Calculated properties

## LiCdI$_{3}$ (space group C2/m)
HSE06+D3 results
minimum first-shell distance around Li: 2.837 angstrom
longest Li bond length in the first coordination shell: 3.087 angstrom